{"formula": "Ta3Co7NiAl", "sg": "No. 156", "xc": "PBEsol+DMFT", "highest long-lived on-site d-electron moment in the paramagnetic (PM) phase [μB]": 0.368, "maximum instantaneous local moment of a d shell [μB]": 1.507, "mass enhancement m*/m": 1.509}
{"formula": "W2V2S5Te3", "sg": "Pm", "xc": "PBEsol+DMFT", "highest long-lived on-site d-electron moment in the paramagnetic (PM) phase [μB]": 0.446, "maximum instantaneous local moment of a d shell [μB]": 1.885, "mass enhancement m*/m": 1.250}